RPBE run on molybdenum at a Σ5 coincidence-site-lattice symmetric tilt boundary in fcc Cu, (310) plane and [001] tilt axis, with 1.24 solute atoms per square nanometre (remark: the same calculation in r2SCAN missed its lab check) finished: minimum segregation energy over all sites, relative to the most stable bulk Cu site (negative if bound) = -0.54 eV